Computed values

Sn$_{4}$B$_{2}$O$_{11}$ [P-1] | r2SCAN | average volume per atom: 11 Å^3/atom
AgIn7Ga8Al16O48 [P2] | HSE06 | average volume per atom: 12 Å^3/atom